Calculated properties

| Compound | Case | Method | Remark | Result |
|---|---|---|---|---|
| Σ13 (31-40) twin boundary in WC-type MoP | - | PBEsol + Landauer transport | the same calculation in r2SCAN missed its lab check on pure metals' clean boundaries | area-normalized resistance 3.42 fΩ m²; average probability of electron reflection 67.9 %; Landauer conductance per unit cross-sectional area 0.1987 ×10¹⁵ S/m² |
| an isolated pair of neutral Sn and Xe atoms | lowest electronic state found, relative to the separate atoms | scalar-relativistic MP2 | not checked against measurements | energy relative to the separated atoms at R = 0.8 Å 779.3 eV; energy relative to the separated atoms at R = 0.9 Å 497.4 eV; energy relative to the separated atoms at R = 1 Å 318.6 eV; energy relative to the separated atoms at R = 1.1 Å 207.9 eV; energy relative to the separated atoms at R = 1.2 Å 139.2 eV; energy relative to the separated atoms at R = 1.3 Å 95.42 eV |
| 6-cation-layer free-standing (10-10) slab of hexagonal wurtzite ZnO (P63mc) | 2×1 cell, with 1 × (O replaced by 2 Cl) on each face per 34 Å² cell | LDA on r2SCAN+rVV10 geometries | not checked against measurements | γ_surf (mean of both faces, relative to the crystal and free HCl and H2O at 0 K) 0.0 J m-2; energy relative to the bulk wurtzite (P63mc) phase and free HCl and H2O at 0 K 4.9 meV per cation; surface reaction energy for HCl on the bare film, per O swapped for 2 Cl with H2O eliminated (negative if downhill) -2.319 eV; magnitude of the vacuum-level offset between the two faces 0.01 eV |
| an isolated pair of neutral He and Cr atoms | lowest electronic state found, relative to the separate atoms | scalar-relativistic MP2 | not checked against measurements | energy relative to the separated atoms at R = 2.2 Å 0.297 eV; energy relative to the separated atoms at R = 2.4 Å 0.202 eV; energy relative to the separated atoms at R = 2.6 Å 0.134 eV; energy relative to the separated atoms at R = 2.8 Å 0.087 eV |